First-principles data

Compound	System	Functional	Remark	Thermochemical threshold energy at 0 K [eV]
gas-phase dissociative electron attachment e⁻ + dmbd → CH3C(CH2)CCH2⁻ + CH3	parent molecule: 2,3-dimethyl-1,3-butadiene	r2SCAN-D4//ωB97X-D3(BJ)	not checked against measurements	2.85
gas-phase electron-impact dissociative ionization TeO(OH) + e⁻ → OH⁺ + TeO + 2e⁻	-	ωB97M-V//ωB97X-D3(BJ)	not checked against measurements	15.71
gas-phase dissociative electron attachment e⁻ + InMe2Ph → InMePh + CH3⁻	-	r2SCAN-D4//ωB97X-D3(BJ)	not checked against measurements	2.58
the gas-phase dissociative ionization e⁻ + CH2Cl2 → CHCl2 + H⁺ + 2 e⁻	-	PBE0-D3(BJ)//ωB97X-D3(BJ)	-	17.50
the gas-phase dissociative ionization e⁻ + PH(tBu) → P(tBu)⁺ (rearranged) + H + 2 e⁻	-	ωB97M-V//ωB97X-D3(BJ)	not checked against measurements	10.25
gas-phase electron-impact dissociative ionization e + VBr4 → VBr3⁺ + Br + 2e	-	PBE0-D3(BJ)//ωB97X-D3(BJ)	not checked against measurements	11.36
ion-pair production in the gas phase (e + WHCl → WCl⁺ + H⁻ + e)	-	CCSD(T)//ωB97X-D3(BJ)	not checked against measurements	10.15
gas-phase electron-impact dissociative ionization e + PH(OH) → P(OH)⁺ + H + 2e	-	r2SCAN-D4//ωB97X-D3(BJ)	not checked against measurements	11.65